Calculated properties

DFT-HSE06 gives Ag₃CuIn₂ in Pm a calculated band-gap energy of 0.0 eV.

DFT-r2SCAN predicts that TiPtCu₄ in F4̄3m (+4.5% shear strain between [110] and [001]) (remark: without LO-TO splitting) has a highest phonon wavenumber at q = 0 (without LO–TO splitting) of 390 cm-1.